{"compound": "MgWO₃", "space_group": "P1̄", "method": "r2SCAN", "formation energy [eV/atom]": -2.40}
{"compound": "MnBe3AlB", "space_group": "R3m", "method": "r2SCAN", "volume [Å³/atom]": 8.6}
{"compound": "Ag₄PtSe₃", "space_group": "P1̄", "system": "spin polarisation off", "method": "r²SCAN+rVV10", "density [g/cm³]": 8.54, "cohesive energy [eV/atom]": 3.40, "states at Fermi level [per eV per atom]": 0.316}
{"compound": "Ag₃Ge₂", "space_group": "P6̄m2", "method": "r2SCAN", "volume [Å³/atom]": 17.9}
{"compound": "(201) YAlB₄ surface", "space_group": "Cmmm", "method": "r2SCAN", "work function [eV]": 3.96}
{"compound": "Sc₂Re", "space_group": "R3̄m", "method": "r2SCAN", "formation energy [eV/atom]": -0.13}
{"compound": "RuO(NO₃)₂", "space_group": "P4bm", "method": "r²SCAN+rVV10", "largest atomic moment [μB]": 0.50, "magnetisation [T]": 0.00, "lead of parallel spins over the best other order [meV per magnetic atom]": -31}
{"compound": "Sn₃NbTe₅", "space_group": "Cmcm", "method": "r²SCAN+rVV10", "density [g/cm³]": 6.56, "energy above competing phases [meV/atom]": 292, "cohesive energy [eV/atom]": 3.38, "states at Fermi level [per eV per atom]": 0.39}
{"compound": "NaMo₃Se₃", "space_group": "P6₃/m", "method": "r²SCAN+rVV10", "formation energy [eV/atom]": -0.74}
{"compound": "(130) CsAsTe surface", "space_group": "I4̄", "method": "r²SCAN+rVV10", "surface energy [J/m2]": 0.15}
{"compound": "Hf2Nb2Mn6GaAl", "space_group": "P-3m1", "system": "(01-12) surface", "method": "r2SCAN", "surface energy [J/m2]": 2.23}
{"compound": "nitronium nitrate (N2O5)", "space_group": "P63/mmc", "system": "no spin", "method": "r²SCAN+rVV10", "computed least direct gap [eV]": 1.78}
{"compound": "Mg₂NbN₃", "space_group": "Cmme", "method": "r2SCAN", "bulk modulus [GPa]": 154}
{"compound": "MnVSe3F", "space_group": "R-3m", "method": "r²SCAN+rVV10", "volume [Å³/atom]": 18.7}
{"compound": "Ti₄Mn₆AlGe", "space_group": "I4mm", "method": "r2SCAN", "volume [Å³/atom]": 14.2}
{"compound": "HgThMoSe₆", "space_group": "P1", "method": "r²SCAN+rVV10", "volume [Å³/atom]": 27.0}